Calculated properties

Within BLYP, Ru2PtCuAl2 (100) (Cmmm) (8.3 Å thick layer) is found to have an average DOS within approximately ±0.2 eV of the Fermi level of 1.102 states/eV per atom.
Within DFT-PBEsol, Nb8Mn3Fe5 (Pm-3m) is found to have an average DOS within approximately ±0.4 eV of the Fermi level of 0.872 states/eV per atom, a spin polarization near the Fermi level of 42.53 %, a G_VRH of 68.54 GPa, a Young's modulus (Voigt–Reuss–Hill average) of 186.7 GPa, an elastic constant C11 of 339.5 GPa and an elastic constant C12 of 168.6 GPa.
rubidium hexafluorohafnate (11-20) (P-3m1) (12.2 Å thick layer) was studied in DFT-r2SCAN, where its γ_surf equals 0.33 J m⁻².
Within MGGAC, a Te-for-S substitution (site 2 of 5) in Hf4ZrS5Se5 (P3m1) (1/15 substitution) is found to have a theoretical largest energy gap near the Fermi level of 1.010 eV and a theoretical HOMO-LUMO gap of 1.010 eV.